{"compound": "fluorinated monoclinic HfO2(-111), with 18.3 F per nm²", "system": "one impact of a neutral 75 eV Ar atom, incident along the normal, aimed at a point 0.1 Å from the middle of the widest gap between the top atoms, on a line that passes 1.73 Å from F 1.0 Å above the top and 1.85 Å from F 0.3 Å above the top, slab at 0 K", "method": "r2SCAN molecular dynamics", "remark": "one trajectory, not a mean", "greatest recoil energy of any of the slab's F atoms [eV]": 15.70}